{"compound": "IrTa4", "space_group": "I4/m", "system": "(100)-oriented surface, film 7.1 angstroms in thickness", "method": "DFT (r2SCAN)", "work function [eV]": 3.77}